Calculated properties

Within r²SCAN, ScRuIn2 [Cmcm] is found to have a nearest neighbours (Sc–Ru) of 2.67 Å and a nearest neighbours (Ru–In) of 2.76 Å.
EuClF (europium(II) chloride fluoride) [P4/nmm] was studied in r²SCAN, where its nearest neighbours (Eu–F) equals 2.61 Å and its nearest neighbours (Eu–Cl) equals 2.94 Å.